| formula | system | theory | remark | result |
|---|---|---|---|---|
| bare θ-TaN(0001), ending in Ta | surface Ta atom (bonded to H and 3 N; level with the adsorbate-free surface's top heavy atom) beside reacted MeOH (split into CH3O (on Ta) and H (on Ta)), at a coverage of 1.12/nm² | PBEsol ΔSCF on r²SCAN+rVV10 geometries | its lab check passed, but had no case like this; the surface is metastable, as it has a lower form; its calibration, in a metal, may not carry over; other products may be lower | Ta 4f7/2 core-level binding energy (CLBE, Fermi-level reference, aligned to one measured peak) 22.53 eV |
| a-Al2O3 with OH coverage of 7.2 nm⁻² | Ta atom (bonded to 4 N, and to O of the surface) of intact adsorbed Ta(NtBu)(NEt2)3, at a coverage of 0.45/nm² | r²SCAN ΔSCF on r²SCAN+rVV10 geometries | its lab check passed, but had no case like this; one small patch, and a learned potential made the glass; the surface is metastable, as it has a lower form; its calibration, in a metal, may not carry over; at best metastable, as a reacted form is lower; less sure for a transition metal in a compound | Ta 4f7/2 BE (vs. E_vac of the adsorbate-free surface, one-point calibration to experiment) 28.76 eV |
| clean Ta(110) surface | surface Ta atom (bonded to 10 Ta, and to 2 O of the adsorbate; 0.1 Å above the adsorbate-free surface's top heavy atom) beside intact adsorbed HCOOH, at a coverage of 0.81/nm² | RPBE ΔSCF on r²SCAN+rVV10 geometries | - | Ta 4f7/2 core-level binding energy (CLBE, Fermi-level reference, aligned to one measured peak) 22.34 eV; XPS chemical shift of Ta 4f7/2 from the substrate component 0.77 eV |
| pristine β-Si3N4(0001) | Ta atom (bonded to 5 N, and to N of the surface) of intact adsorbed Ta(NMe2)5, at a coverage of 0.67/nm² | r²SCAN ΔSCF on r²SCAN+rVV10 geometries | its lab check passed, but had no case like this; the surface is metastable, as it has a lower form; its calibration, in a metal, may not carry over; at best metastable, as a reacted form is lower; less sure, as electrons probably drifted into a level that the hole pulls down; less sure for a transition metal in a compound | Ta 4f7/2 BE (vs. E_vac of the adsorbate-free surface, one-point calibration to experiment) 31.41 eV |